## the reaction Ir(C2H4)2(acac)(g) + 0.05072 (CH3)3CNH2(g) → Ir(s) + 19/23 Hacac(g) + 0.2246 CH3CCH(g) + 2 C2H4(g) + 0.05072 HCN(g) + 8/23 CO(g), Hacac: acetylacetone (enol), acac: acetylacetonate
CCSD(T) with measured sublimation enthalpies results
enthalpy of reaction at 298 K: 0.60 eV

## cluster of 5 Au atoms on the clean W termination of WC(0001), unreacted with the surface
DFT-PBEsol results
remark: the same calculation in r2SCAN+rVV10 missed its lab check; a larger cell may hold a lower, longer shape
energy of the heaped or upright form less the flat-lying form: 0.75 eV

## F on O's site in amorphous Ga-Zn oxide (Ga:Zn = 1:5), at an O site originally bonded to Ga at 1.82 Å, Zn at 1.94 Å, Zn at 2.07 Å, Zn at 2.11 Å, Fermi level at the conduction band minimum, against ½F2 and ½O2
HSE06 (relaxed in HSE06) results
remark: a learned potential made the glass; not checked against measurements; one site in one model; the ion has left its site, so it's more like an interstitial near a neutral vacancy
ΔEf (charge -1): 0.52 eV

## amorphous Si3N4 with 4.3 NH2 and 4.3 NH per nm², surface N atom (bonded to 3 Si; 3.7 Å below the adsorbate-free surface's top heavy atom) beside reacted CF3COOH (split into C2F3O2 (on Si) and H (on N)), coverage 0.86 per nm²
r²SCAN ΔSCF on r²SCAN+rVV10 geometries results
remark: its lab check passed, but had no case like this; one small patch, and a learned potential made the glass; the surface is metastable, as it has a lower form; other products may be lower
binding energy Eb of the nitrogen 1s level with respect to the vacuum level of the surface without adsorbates (calibrated to one measured line): 401.20 eV
N 1s chemical shift referenced to the substrate's own N 1s line: 0.18 eV
initial-state component of the N 1s binding energy shift with respect to the substrate line: 0.37 eV
final-state relaxation term in BE(N 1s) − BE(substrate N 1s): -0.19 eV